Within HSE06+D3, CuPt-ordered InGaP2 is found to have a calculated least direct gap of 1.68 eV, a density of 4.61 g/cm³ and an energy above competing phases of 40 meV/atom. When it is measured, the band gap is 1.8 eV (CuPt-ordered, 298 K, approximate, spontaneously ordered sample).
Within HSE, Pr2TiO5 in Pnma (remark: 4f levels left out) is found to have a calculated least direct gap of 5.26 eV and a calculated band gap with spin-orbit coupling of 5.16 eV.
Within HSE, ferroelectric LiTaO3 in R3c is found to have a calculated least direct gap of 5.44 eV, a density of 7.46 g/cm³ and an energy above competing phases of -38 meV/atom. In the lab, it shows a smallest direct gap of 4.9 eV (298 K) and a density of 7450 kg/m³ (single crystal, trigonal 3m).
Within HSE, PbTi2O6 in C2/m is found to have a calculated least direct gap of 2.54 eV.